First-principles data

| compound | space group | method | volume [Å³/atom] |
|---|---|---|---|
| monoclinic BaHf2S4 | P2/m | r2SCAN | 24.6 |